First-principles data

vdW-DF2 predicts that a neutral Ni-on-Ge antisite in tetragonal Fe1 Ge1 Ni6 (space group #123) (32-site supercell) has a mean density of states in a window of roughly ±0.4 eV centred on E_F of 1.018 states/eV per atom, a degree of spin polarisation around E_F of -34.80 %, a cell spin magnetic moment of 20.19 Bohr magnetons and a largest single-site spin moment (m_max) of 2.708 Bohr magnetons.
BEEF-vdW gives Hg at the In position (next to 2 N) in orthorhombic As4 In5 N1 (space group #44) (1 out of 15) a mean density of states in a window of roughly ±0.4 eV centred on E_F of 0.273 states/eV per atom.
GGA-PBEsol gives Ti at the Cu position in orthorhombic Cu2GeSe3 (1 out of 10) (remark: doubtful: it relaxed to a cell whose proportions differ from the given one's by over 8%) a mean density of states in a window of roughly ±0.4 eV centred on E_F of 0.278 states/eV per atom, a degree of spin polarisation around E_F of 14.89 %, a cell spin magnetic moment of 1.179 Bohr magnetons and a largest single-site spin moment (m_max) of 0.721 Bohr magnetons.
HISS predicts that tetragonal Ga3 Ti5 (space group #140) has a mean density of states in a window of roughly ±0.4 eV centred on E_F of 0.372 states/eV per atom, a degree of spin polarisation around E_F of 17.39 % and a largest single-site spin moment (m_max) of 0.777 Bohr magnetons.
HSE gives substitutional Ga in Ru (1 out of 36) a mean density of states in a window of roughly ±0.4 eV centred on E_F of 0.629 states/eV per atom.
WC predicts that tetragonal S4 Sc5 Si1 (space group #87) has a mean density of states in a window of roughly ±0.4 eV centred on E_F of 0.432 states/eV per atom.
optB88-vdW gives La2Ir3Ga (space group R-3m) a mean density of states in a window of roughly ±0.4 eV centred on E_F of 0.544 states/eV per atom.
GGA-PBEsol gives orthorhombic C4 Cd1 In1 Zn2 Zr8 (space group #44) a mean density of states in a window of roughly ±0.4 eV centred on E_F of 0.657 states/eV per atom.
DFT-LDA predicts that Mo5Ag (space group C2/m) has a mean density of states in a window of roughly ±0.4 eV centred on E_F of 0.698 states/eV per atom.
HSEsol gives a neutral Co-on-Pt antisite in orthorhombic B2 Co1 Fe2 Pt1 (space group #42) (36-site supercell) a mean density of states in a window of roughly ±0.4 eV centred on E_F of 0.304 states/eV per atom, a degree of spin polarisation around E_F of -34.24 %, a cell spin magnetic moment of 42.77 Bohr magnetons and a largest single-site spin moment (m_max) of 2.922 Bohr magnetons.
r²SCAN gives Ta at the Zr position (next to 4 Hf, 4 Zn and 4 Zr) in tetragonal Hf1 Zn3 Zr4 (space group #123) (1 out of 16) (remark: doubtful: the cell may not be fully relaxed) a mean density of states in a window of roughly ±0.4 eV centred on E_F of 0.771 states/eV per atom.
optPBE-vdW gives Au substituting for Ni (site 2 of 3) in Ni8In2Bi (space group P4/mmm) (1 in 32) a mean density of states in a window of roughly ±0.4 eV centred on E_F of 0.963 states/eV per atom.
HSE gives a neutral Sn monovacancy in rhombohedral Pd2 Sc2 Sn1 (space group #166) (35-site supercell) a mean density of states in a window of roughly ±0.4 eV centred on E_F of 0.297 states/eV per atom.
GGA-PBEsol predicts that Mo at the Ti position in tetragonal In1 Ir1 Rh1 Ti1 (space group #119) (1 out of 8) has a mean density of states in a window of roughly ±0.4 eV centred on E_F of 0.446 states/eV per atom, a degree of spin polarisation around E_F of 5.83 % and a largest single-site spin moment (m_max) of 0.450 Bohr magnetons.
OFR2 gives cubic Co4 Cu1 Se8 (space group #216) a mean density of states in a window of roughly ±0.4 eV centred on E_F of 0.569 states/eV per atom.
r²SCAN predicts that Ni at the Co position in cubic Co3 V1 (space group #221) (1 out of 24) has a mean density of states in a window of roughly ±0.4 eV centred on E_F of 0.795 states/eV per atom.
MS-B86bl gives orthorhombic Nb3 S1 Se1 (space group #63) a mean density of states in a window of roughly ±0.4 eV centred on E_F of 0.516 states/eV per atom.
GGA-PBEsol gives Ta at the Nb position in orthorhombic Nb1 O4 V1 (space group #51) (1 out of 4) (remark: doubtful: the moment doesn't fit the electron count, so bands are partly filled on this k-mesh) a mean density of states in a window of roughly ±0.4 eV centred on E_F of 0.325 states/eV per atom, a degree of spin polarisation around E_F of 65.66 %, a cell spin magnetic moment of 7.853 Bohr magnetons and a largest single-site spin moment (m_max) of 1.269 Bohr magnetons.
DFT-LDA predicts that a neutral V vacancy (site 1 of 2) in V4C2PS (space group P-6m2) (32-atom cell) has a mean density of states in a window of roughly ±0.4 eV centred on E_F of 0.550 states/eV per atom.
r2SCAN+D3(BJ)-ATM+SOC predicts that Ir at the Ru position in B2 RuSi (1 out of 16) has a mean density of states in a window of roughly ±0.4 eV centred on E_F of 0.204 states/eV per atom.
HSE gives Mn substituting for Pt in PtCu3 (space group Pm-3m) (1 in 8) a mean density of states in a window of roughly ±0.4 eV centred on E_F of 0.211 states/eV per atom, a degree of spin polarisation around E_F of -9.26 %, a cell spin magnetic moment of 4.961 Bohr magnetons and a largest single-site spin moment (m_max) of 4.405 Bohr magnetons.
r²SCAN gives a neutral Ga vacancy (site 3 of 4) in Ga2Al2N3As (space group P1) (32-atom cell) a mean density of states in a window of roughly ±0.4 eV centred on E_F of 0.124 states/eV per atom.
GGA-PBEsol gives orthorhombic Fe1 Mn4 Pt3 (space group #47) a mean density of states in a window of roughly ±0.4 eV centred on E_F of 0.846 states/eV per atom, a degree of spin polarisation around E_F of 30.04 % and a largest single-site spin moment (m_max) of 3.606 Bohr magnetons.
r2SCAN+SOC gives Ta substituting for Nb in Nb6MoRu (space group Pm-3) (1 in 24) a mean density of states in a window of roughly ±0.4 eV centred on E_F of 0.940 states/eV per atom.
r2SCAN+SOC gives trigonal Nb1 S2 Se2 Sn1 (space group #164) a mean density of states in a window of roughly ±0.4 eV centred on E_F of 0.302 states/eV per atom.
GGA-PBEsol predicts that In at the Cd position in cubic Cd1 Dy1 Ni4 (space group #216) (1 out of 4) (remark: not the ground state) has a mean density of states in a window of roughly ±0.4 eV centred on E_F of 1.627 states/eV per atom, a degree of spin polarisation around E_F of -55.41 %, a cell spin magnetic moment of 20.73 Bohr magnetons and a largest single-site spin moment (m_max) of 4.826 Bohr magnetons.
r²SCAN predicts that La at the Ba position in orthorhombic Ba2 In1 Zn7 (space group #21) (1 out of 6) has a mean density of states in a window of roughly ±0.4 eV centred on E_F of 0.553 states/eV per atom.
rSCAN predicts that O substituting for C (site 1 of 3) in W4MoC5 (space group P-6m2) (20% O) has a mean density of states in a window of roughly ±0.4 eV centred on E_F of 0.170 states/eV per atom.
vdW-DF gives monoclinic Ba3 In7 Mg2 (space group #12) a mean density of states in a window of roughly ±0.4 eV centred on E_F of 0.463 states/eV per atom.
BEEF-vdW predicts that tetragonal Cu3 O4 Sr1 (space group #123) has a mean density of states in a window of roughly ±0.4 eV centred on E_F of 0.299 states/eV per atom, a degree of spin polarisation around E_F of 24.05 % and a largest single-site spin moment (m_max) of 0.441 Bohr magnetons.
r²SCAN gives Si at the Ge position in tetragonal Ca5 Ga1 Ge2 (space group #140) (1 out of 8) a mean density of states in a window of roughly ±0.4 eV centred on E_F of 0.596 states/eV per atom.
optB88-vdW predicts that a neutral Au vacancy in Mg2Pt5Au (space group Pbam) (32-atom cell) has a mean density of states in a window of roughly ±0.4 eV centred on E_F of 0.746 states/eV per atom.